{"compound": "zinc-blende aluminium phosphide", "method": "optB88-vdW", "bulk modulus K [GPa]": 80, "measured": "bulk modulus = 95 GPa"}
{"compound": "Y3NbRu4 intermetallic", "space_group": "P4/mmm, tetragonal", "method": "DFT-r2SCAN", "DOS near EF (about ±0.4 eV) [states/eV per atom]": 0.477}
{"compound": "C2 In1 S1 Sc4", "space_group": "P-6m2, hexagonal", "method": "vdW-DF3-opt1", "DOS near EF (about ±0.2 eV) [states/eV per atom]": 0.375}
{"compound": "As3 Ga7 In1 P5", "space_group": "Pm, monoclinic", "system": "V_Ga^× center (site 6 of 7), supercell size: 32 atoms, reference: pure elements", "method": "DFT-PBEsol", "E_f [eV]": 4.01}